Simulation summary

According to DFT (r2SCAN), 151Eu Mössbauer spectroscopy of Sn$_2$CuEu (Cmcm, orthorhombic) has a Eu isomer shift relative to EuF$_3$ of -11.2 mm/s, a quadrupole coupling eQV_zz at the Eu site of 4.97 mm/s, an electric field gradient V$_{zz}$ at Eu of 3.95 ×10²¹ V/m² and a Eu-site field-gradient asymmetry parameter of 0.68.

According to r2SCAN+rVV10, BiSnLa$_4$O (Cmcm, orthorhombic) has an electric field gradient V$_{zz}$ at Sn of 3.31 ×10²¹ V/m², a Sn-site field-gradient asymmetry parameter of 0.49, an electric field gradient V$_{zz}$ at Bi of -12.8 ×10²¹ V/m², a Bi-site field-gradient asymmetry parameter of 0.27, a Bi quadrupolar coupling magnitude of 130 MHz and a highest Bi NQR frequency of 21.6 MHz.

At the DFT (r2SCAN) level, RhRb$_4$O$_4$ (I4/m, tetragonal) shows a ⟨V$_{Bader}$⟩(Rb) of 25.7 Å^3, a ⟨V$_{Bader}$⟩(Rh) of 20.0 Å^3 and a ⟨V$_{Bader}$⟩(O) of 16.3 Å^3.

At the DFT (r2SCAN) level, Rh$_2$Zr$_6$Hf (C2/m, monoclinic) shows a C44 of 30.1 GPa, a C55 of 47.0 GPa, a C66 of 47.8 GPa, a C15 of -8.5 GPa, a C25 of -8.6 GPa and a C35 of 4.8 GPa.

At the DFT (r2SCAN) level, Sc2W2C3 (C2/m) shows a nearest-neighbour W–C distance of 2.02 Å and a nearest-neighbour Sc–C distance of 2.21 Å.

According to DFT (r2SCAN), Y3NiIn3Ga2 (P-62m) has an electric field gradient V$_{zz}$ at Y of -3.72 ×10²¹ V/m², an Y-site field-gradient asymmetry parameter of 0.24, an electric field gradient V$_{zz}$ at Ni of 2.41 ×10²¹ V/m², a Ni-site field-gradient asymmetry parameter of 0.00, a Ni quadrupolar coupling magnitude of 9.43 MHz and a highest Ni NQR frequency of 4.71 MHz.

According to DFT (r2SCAN), Au$_3$LaCa$_2$ (Cmmm, orthorhombic) has an ε$_2$^inter(0.5 eV) of 85, an ε$_2$^inter(0.75 eV) of 33, an ε$_2$^inter(1 eV) of 20, an ε$_2$^inter(1.25 eV) of 12, an ε$_2$^inter(1.5 eV) of 9.8 and an ε$_2$^inter(2 eV) of 7.3.

According to DFT (r2SCAN), Zr10AlSnSb4 (I422) has a maximum ρλ over the transport axes of 50.9 ×10⁻¹⁶ Ω m².

According to r2SCAN+rVV10, RbLi2PuCl6 (R-3) has a μ$_{0M}$ of 0.20 T.

According to DFT (r2SCAN), RbPuAs$_2$O$_8$ (P$\bar{1}$, triclinic) has an energy above hull (E$_{hull}$) of 42 meV/atom, a cohesive energy of the solid of 4.62 eV/atom, a density ρ of 4.63 g/cm^3 and a heat of formation with spin-orbit effects included of -1.948 eV/atom.

At the DFT (r2SCAN) level, Ir$_2$Ru$_3$V$_3$ (Pmmm, orthorhombic) shows an intraband plasma frequency of 4.73 eV, a root-mean-square Fermi velocity of 3.63 ×10⁵ m/s, a resistivity–mean free path product (ρλ) of 9.02 ×10⁻¹⁶ Ω m², a lowest Drude plasma frequency of 4.45 eV, an ω$_p$,max of 5.11 eV and a ρ$_{0λ}$ along the best axis of 8.32 ×10⁻¹⁶ Ω m².

According to DFT (r2SCAN), Ti3Cu4Si2 (P-62m) has a maximum ρλ over the transport axes of 28.3 ×10⁻¹⁶ Ω m².

According to r2SCAN+rVV10, C$_5$H$_{11}$Cl$_2$N$_3$ (P2$_1$, monoclinic) has a bandgap pressure coefficient α$_P$ of -72.3 meV/GPa, a calculated slope of E$_g$ versus the natural logarithm of volume of 1.12 eV, a calculated slope of the minimum direct gap vs. ln(V/V$_0$) of 1.00 eV and a bulk modulus of 15.4 GPa.

At the DFT (r2SCAN) level, Ga$_5$Ni$_2$Mg (Immm, orthorhombic) shows an electron occupation of the 3d subshell per nickel atom of 8.9, a DOS-weighted average of E − E$_F$ over occupied Ni 3d states of -2.18 eV, an electron occupation of the 4s subshell per gallium atom of 1.1, a DOS-weighted average of E − E$_F$ over occupied Ga 4s states of -6.63 eV, an electron occupation of the 4p subshell per gallium atom of 2.3 and a DOS-weighted average of E − E$_F$ over occupied Ga 4p states of -4.11 eV.

According to r2SCAN+rVV10, Ac$_2$YLi$_3$Se$_6$ (C2/m, monoclinic) has a formation enthalpy of -1.98 eV/atom.

At the DFT (r2SCAN) level, Sc$_8$CSe$_3$S$_3$ (R$\bar{3}$m, rhombohedral) shows a ħω_p (intraband, unscreened) of 2.57 eV, a minimum Drude plasma frequency over polarization directions of 1.91 eV, a ħω of the lowest plasmon of 18.10 eV, a −ε$_1$/ε$_2$ at 633 nm of 0.30, a total solar absorptance of an opaque surface of 51 % and a visible light transmittance of a 10 nm film of 55 %.